Calculated properties

We ran binary-encounter-Bethe (BEB) theory on G0W0 levels//ωB97X-D3(BJ) on gaseous BMe2(OtBu) (name: (tert-butoxy)dimethylborane) (remark: not checked against measurements) and found that its total ionization cross section at an incident electron energy of 12 eV is 0.294 Å², its total ionization cross section at an incident electron energy of 15 eV is 2.04 Å², its total ionization cross section at an incident electron energy of 20 eV is 6.95 Å², its total ionization cross section at an incident electron energy of 30 eV is 14.2 Å², its total ionization cross section at an incident electron energy of 50 eV is 20.2 Å² and its total ionization cross section at an incident electron energy of 70 eV is 21.5 Å².
We ran binary-encounter-Bethe (BEB) theory on G0W0 levels//ωB97X-D3(BJ) on gaseous Hf(NCO)4 (name: tetrakis(isocyanato)hafnium) (remark: not checked against measurements) and found that its total ionization cross section at an incident electron energy of 12 eV is 0.142 Å², its total ionization cross section at an incident electron energy of 15 eV is 1.73 Å², its total ionization cross section at an incident electron energy of 20 eV is 5.56 Å², its total ionization cross section at an incident electron energy of 30 eV is 12.3 Å², its total ionization cross section at an incident electron energy of 50 eV is 18.9 Å² and its total ionization cross section at an incident electron energy of 70 eV is 21.1 Å².
When gaseous BEt2Cl (name: chlorodiethylborane) is calculated with binary-encounter-Bethe (BEB) theory on G0W0 levels//ωB97X-D3(BJ) (remark: not checked against measurements), the total ionization cross section at an incident electron energy of 12 eV is 0.174 Å², the total ionization cross section at an incident electron energy of 15 eV is 1.93 Å², the total ionization cross section at an incident electron energy of 20 eV is 6.07 Å², the total ionization cross section at an incident electron energy of 30 eV is 12.0 Å², the total ionization cross section at an incident electron energy of 50 eV is 16.6 Å² and the total ionization cross section at an incident electron energy of 70 eV is 17.5 Å².
When gaseous MoO2Cl(NH2) (name: amidochlorodioxomolybdenum) is calculated with binary-encounter-Bethe (BEB) theory on G0W0 levels//ωB97X-D3(BJ) (remark: not checked against measurements), the total ionization cross section at an incident electron energy of 12 eV is 0.105 Å², the total ionization cross section at an incident electron energy of 15 eV is 1.36 Å², the total ionization cross section at an incident electron energy of 20 eV is 4.25 Å², the total ionization cross section at an incident electron energy of 30 eV is 8.35 Å², the total ionization cross section at an incident electron energy of 50 eV is 12.0 Å² and the total ionization cross section at an incident electron energy of 70 eV is 13.1 Å².
We ran binary-encounter-Bethe (BEB) theory on G0W0 levels//ωB97X-D3(BJ) on gaseous ScCl3(OH2) (name: aquatrichloroscandium) (remark: not checked against measurements) and found that its total ionization cross section at an incident electron energy of 12 eV is 0.184 Å², its total ionization cross section at an incident electron energy of 15 eV is 2.75 Å², its total ionization cross section at an incident electron energy of 20 eV is 6.68 Å², its total ionization cross section at an incident electron energy of 30 eV is 11.8 Å², its total ionization cross section at an incident electron energy of 50 eV is 15.7 Å² and its total ionization cross section at an incident electron energy of 70 eV is 16.4 Å².
We ran binary-encounter-Bethe (BEB) theory on Hartree-Fock orbitals with an ωB97M-V threshold on gaseous NMe2 (name: dimethylaminyl radical) (remark: not checked against measurements; its ionization threshold is unsure) and found that its total ionization cross section at an incident electron energy of 12 eV is 0.231 Å².
When gaseous InCl2(OtBu) (name: (tert-butoxo)dichloroindium) is calculated with binary-encounter-Bethe (BEB) theory on G0W0 levels//ωB97X-D3(BJ) (remark: not checked against measurements), the total ionization cross section at an incident electron energy of 12 eV is 0.316 Å², the total ionization cross section at an incident electron energy of 15 eV is 2.79 Å², the total ionization cross section at an incident electron energy of 20 eV is 8.15 Å², the total ionization cross section at an incident electron energy of 30 eV is 15.7 Å², the total ionization cross section at an incident electron energy of 50 eV is 22.1 Å² and the total ionization cross section at an incident electron energy of 70 eV is 23.5 Å².
We ran binary-encounter-Bethe (BEB) theory on G0W0 levels//ωB97X-D3(BJ) on gaseous BMe2(OAc) (name: (acetato)dimethylborane) (remark: not checked against measurements) and found that its total ionization cross section at an incident electron energy of 12 eV is 0.116 Å², its total ionization cross section at an incident electron energy of 15 eV is 1.30 Å², its total ionization cross section at an incident electron energy of 20 eV is 4.64 Å², its total ionization cross section at an incident electron energy of 30 eV is 9.92 Å², its total ionization cross section at an incident electron energy of 50 eV is 14.5 Å² and its total ionization cross section at an incident electron energy of 70 eV is 15.7 Å².
We ran binary-encounter-Bethe (BEB) theory on G0W0 levels//ωB97X-D3(BJ) on gaseous TaO2Br (name: bromodioxotantalum) (remark: not checked against measurements) and found that its total ionization cross section at an incident electron energy of 12 eV is 0.219 Å², its total ionization cross section at an incident electron energy of 15 eV is 1.82 Å², its total ionization cross section at an incident electron energy of 20 eV is 4.58 Å², its total ionization cross section at an incident electron energy of 30 eV is 8.08 Å², its total ionization cross section at an incident electron energy of 50 eV is 11.0 Å² and its total ionization cross section at an incident electron energy of 70 eV is 11.7 Å².
When gaseous SnF4(py) (name: tetrafluoro(pyridine)tin) is calculated with binary-encounter-Bethe (BEB) theory on G0W0 levels//ωB97X-D3(BJ) (remark: not checked against measurements), the total ionization cross section at an incident electron energy of 12 eV is 0.0977 Å², the total ionization cross section at an incident electron energy of 15 eV is 1.00 Å², the total ionization cross section at an incident electron energy of 20 eV is 4.56 Å², the total ionization cross section at an incident electron energy of 30 eV is 10.8 Å², the total ionization cross section at an incident electron energy of 50 eV is 17.0 Å² and the total ionization cross section at an incident electron energy of 70 eV is 19.1 Å².
We ran binary-encounter-Bethe (BEB) theory on G0W0 levels//ωB97X-D3(BJ) on gaseous SnMe2F2 (name: difluorodimethyltin) (remark: not checked against measurements) and found that its total ionization cross section at an incident electron energy of 12 eV is 0.0603 Å², its total ionization cross section at an incident electron energy of 15 eV is 0.592 Å², its total ionization cross section at an incident electron energy of 20 eV is 3.10 Å², its total ionization cross section at an incident electron energy of 30 eV is 6.99 Å², its total ionization cross section at an incident electron energy of 50 eV is 10.5 Å² and its total ionization cross section at an incident electron energy of 70 eV is 11.5 Å².
When gaseous ReO3(NH2) (name: amidotrioxorhenium) is calculated with binary-encounter-Bethe (BEB) theory on G0W0 levels//ωB97X-D3(BJ) (remark: not checked against measurements), the total ionization cross section at an incident electron energy of 12 eV is 0.0687 Å², the total ionization cross section at an incident electron energy of 15 eV is 0.930 Å², the total ionization cross section at an incident electron energy of 20 eV is 3.23 Å², the total ionization cross section at an incident electron energy of 30 eV is 6.77 Å², the total ionization cross section at an incident electron energy of 50 eV is 10.2 Å² and the total ionization cross section at an incident electron energy of 70 eV is 11.3 Å².
We ran binary-encounter-Bethe (BEB) theory on G0W0 levels//ωB97X-D3(BJ) on gaseous BCl3(SMe2) (name: trichloro(dimethyl sulfide)boron) (remark: not checked against measurements) and found that its total ionization cross section at an incident electron energy of 12 eV is 0.670 Å², its total ionization cross section at an incident electron energy of 15 eV is 3.32 Å², its total ionization cross section at an incident electron energy of 20 eV is 8.55 Å², its total ionization cross section at an incident electron energy of 30 eV is 15.8 Å², its total ionization cross section at an incident electron energy of 50 eV is 21.4 Å² and its total ionization cross section at an incident electron energy of 70 eV is 22.3 Å².
When gaseous SiOBr (name: bromooxosilicon) is calculated with binary-encounter-Bethe (BEB) theory on G0W0 levels//ωB97X-D3(BJ) (remark: not checked against measurements), the total ionization cross section at an incident electron energy of 12 eV is 0.183 Å², the total ionization cross section at an incident electron energy of 15 eV is 1.33 Å², the total ionization cross section at an incident electron energy of 20 eV is 3.41 Å², the total ionization cross section at an incident electron energy of 30 eV is 6.10 Å², the total ionization cross section at an incident electron energy of 50 eV is 8.20 Å² and the total ionization cross section at an incident electron energy of 70 eV is 8.57 Å².
When gaseous SiMe3(nBu) (name: butyltrimethylsilane) is calculated with binary-encounter-Bethe (BEB) theory on G0W0 levels//ωB97X-D3(BJ) (remark: not checked against measurements), the total ionization cross section at an incident electron energy of 12 eV is 0.556 Å², the total ionization cross section at an incident electron energy of 15 eV is 3.10 Å², the total ionization cross section at an incident electron energy of 20 eV is 9.14 Å², the total ionization cross section at an incident electron energy of 30 eV is 17.7 Å², the total ionization cross section at an incident electron energy of 50 eV is 24.1 Å² and the total ionization cross section at an incident electron energy of 70 eV is 25.2 Å².
We ran binary-encounter-Bethe (BEB) theory on G0W0 levels//ωB97X-D3(BJ) on gaseous CdBr2 (name: cadmium dibromide) (remark: not checked against measurements) and found that its total ionization cross section at an incident electron energy of 12 eV is 0.673 Å², its total ionization cross section at an incident electron energy of 15 eV is 2.90 Å², its total ionization cross section at an incident electron energy of 20 eV is 5.87 Å², its total ionization cross section at an incident electron energy of 30 eV is 9.77 Å², its total ionization cross section at an incident electron energy of 50 eV is 12.5 Å² and its total ionization cross section at an incident electron energy of 70 eV is 12.8 Å².
We ran binary-encounter-Bethe (BEB) theory on G0W0 levels//ωB97X-D3(BJ) on gaseous TaEtCl4 (name: tetrachloro(ethyl)tantalum) (remark: not checked against measurements) and found that its total ionization cross section at an incident electron energy of 12 eV is 0.345 Å², its total ionization cross section at an incident electron energy of 15 eV is 3.22 Å², its total ionization cross section at an incident electron energy of 20 eV is 9.25 Å², its total ionization cross section at an incident electron energy of 30 eV is 17.2 Å², its total ionization cross section at an incident electron energy of 50 eV is 23.2 Å² and its total ionization cross section at an incident electron energy of 70 eV is 24.2 Å².
When gaseous C2H3Cl (name: chloroethylene) is calculated with binary-encounter-Bethe (BEB) theory on G0W0 levels//ωB97X-D3(BJ) (remark: not checked against measurements), the total ionization cross section at an incident electron energy of 12 eV is 0.271 Å², the total ionization cross section at an incident electron energy of 15 eV is 1.17 Å², the total ionization cross section at an incident electron energy of 20 eV is 3.05 Å², the total ionization cross section at an incident electron energy of 30 eV is 5.83 Å², the total ionization cross section at an incident electron energy of 50 eV is 8.06 Å² and the total ionization cross section at an incident electron energy of 70 eV is 8.47 Å².
When gaseous TiH2Cl2 (name: dichlorodihydridotitanium) is calculated with binary-encounter-Bethe (BEB) theory on G0W0 levels//ωB97X-D3(BJ) (remark: not checked against measurements), the total ionization cross section at an incident electron energy of 12 eV is 0.0128 Å², the total ionization cross section at an incident electron energy of 15 eV is 1.48 Å², the total ionization cross section at an incident electron energy of 20 eV is 4.33 Å², the total ionization cross section at an incident electron energy of 30 eV is 7.90 Å², the total ionization cross section at an incident electron energy of 50 eV is 10.6 Å² and the total ionization cross section at an incident electron energy of 70 eV is 11.1 Å².
When gaseous Co(O2CH)2 (name: bis(formato)cobalt) is calculated with binary-encounter-Bethe (BEB) theory on Hartree-Fock orbitals with an ωB97M-V threshold (remark: not checked against measurements), the total ionization cross section at an incident electron energy of 12 eV is 0.0291 Å².